{"formula": "monoclinic zirconia", "case": "complex of zirconium-site yttrium and oxygen-site fluorine, charge 0, on the O site with 3 Zr at 2.05 to 2.16 Å, atom: Y with 6 O at 2.16 to 2.34 Å and 1 F at 2.24 Å, part of the defect", "xc": "PBEsol ΔSCF on r2SCAN geometries", "remark": "such values missed their lab check, which had only other elements", "Y 3d binding energy minus that of yttrium substituting for zirconium in charge state -1 [eV]": 0.47}